Calculated properties

With r2SCAN, we obtain for O₆PtScTa (P4₂nm, No. 102) (T/K = 600) a frequency at which the normalised accumulated lattice thermal conductivity reaches 50% of 68 cm-1 and a frequency at which the normalised accumulated lattice thermal conductivity reaches 90% of 171 cm-1.